[mTASK] Ga1 In2 P3 (I-4m2): calculated band gap = 2.04 eV
[PET-OMAD-S (machine-learned potential)] Hg4 S3 Te1 (P3m1): elastic constant C44 = 10.42 GPa, Poisson's ratio (Hill average) = 0.388, longitudinal speed of sound in a polycrystal = 2.962 km/s, transverse speed of sound in a polycrystal = 1.269 km/s, elastic Debye temperature = 141.6 K